First-principles data

- double perovskite Ba2MgO6W: hybrid DFT (HSE06) calculated smallest direct gap 4.40 eV
- Bi2Sn3Te6 in R-3m, #166: hybrid DFT (HSE06) calculated smallest direct gap 0.61 eV, calculated band gap including spin-orbit coupling 0.07 eV, density 6.88 g/cm^3, energy relative to competing phases 3 meV per atom
- InNaTe2 in I4/mcm, #140: HSE06+D3 calculated smallest direct gap 1.52 eV, calculated band gap including spin-orbit coupling 1.19 eV, density 5.72 g/cm^3, energy relative to competing phases -35 meV per atom
- 3R-CuFeO2: r²SCAN+U+rVV10 calculated smallest direct gap 1.51 eV
- TiNb3O6 in R-3: hybrid DFT (HSE06) calculated smallest direct gap 1.54 eV, calculated band gap including spin-orbit coupling 1.36 eV
- Cd3Hg2Se4Te in Imm2, #44: r²SCAN+rVV10 calculated smallest direct gap 0.20 eV
- Li2Ta4O11 in R-3c: hybrid DFT (HSE06) calculated smallest direct gap 5.18 eV, calculated band gap including spin-orbit coupling 4.89 eV
- M-type LuO4Ta in C2/c, #15: hybrid DFT (HSE06) calculated smallest direct gap 5.91 eV, calculated band gap including spin-orbit coupling 5.74 eV, density 9.78 g/cm^3, energy relative to competing phases 8 meV per atom; vs expt.: LuO4Ta (phase not stated): density 9.75 g/cm³
- BaSc2Te4 in Pnma: hybrid DFT (HSE06) calculated smallest direct gap 1.05 eV, calculated band gap including spin-orbit coupling 0.80 eV
- Ba3NaO6Sb in R-3c, #167: hybrid DFT (HSE06) calculated smallest direct gap 4.84 eV
- O4ScTa in C2/c, #15: hybrid DFT (HSE06) calculated smallest direct gap 5.55 eV
- La2O4Zn in Cmce, #64: HSEsol calculated smallest direct gap 3.16 eV, density 7.10 g/cm^3, energy relative to competing phases 62 meV per atom
- gratonite As4Pb9S15: hybrid DFT (HSE06) calculated smallest direct gap 2.28 eV; vs expt.: band gap 1.6 eV (gratonite)
- Ga2S4Zn in P-42m, #111: hybrid DFT (HSE06) calculated smallest direct gap 3.17 eV
- CdLa2O2Se2 in P42/nmc, #137: hybrid DFT (HSE06) calculated smallest direct gap 3.10 eV, calculated band gap including spin-orbit coupling 2.96 eV; vs expt.: band gap 3.3 eV (tetragonal, approximate)
- Ge3LiSbTe5 in R3m, #160: hybrid DFT (HSE06) calculated smallest direct gap 1.07 eV, calculated band gap including spin-orbit coupling 0.66 eV